DFT results

AM05 gives Pb substituting for Ti in ramsdellite TiO2 (Pnma) (1 in 8) a calculated max. energy gap near EF of 2.117 eV and a calculated energy of the lowest unoccupied state relative to the highest occupied state of 2.117 eV. Experiment gives undoped TiO2 (phase not stated) a band gap of 3.2 eV (bulk).
r2SCAN gives As_{O} in Li2O (Fm-3m, No. 225) (1 in every 16 substituted) a substitution energy E_sub of 8.11 eV.
LDA predicts that Sc_{Pb} in scrutinyite (PbO2) (1 in every 8 substituted) has a total spin magnetic moment of the cell of 1.031 Bohr magnetons and a max. atomic spin moment ms of 0.476 Bohr magnetons.
HSEsol predicts that a (100)-oriented surface of MgCdS2 (Pna2_1, No. 33) (7.1 Å slab) has an electron affinity (EA) of 3.57 eV.
PBEsol gives Sc2CoAs (Amm2) a calculated energy band gap of 0.00 eV.
OFR2 gives Fe5Ga (Cmmm, No. 65) (remark: doubtful: it includes the strain energy of another functional's geometry) an E_f of -0.05 eV atom⁻¹.
TASK predicts that Sr substituting for Na in NaO3Cl (P213) (1 in 8) has a total spin magnetic moment of the cell of 0.986 Bohr magnetons and a max. atomic spin moment ms of 0.104 Bohr magnetons.
r2SCAN predicts that Ta_{Mo} in SnMoO4 (I4_1md, No. 109) (1 in every 4 substituted) (remark: not the ground state) has a substitution energy E_sub of -3.07 eV.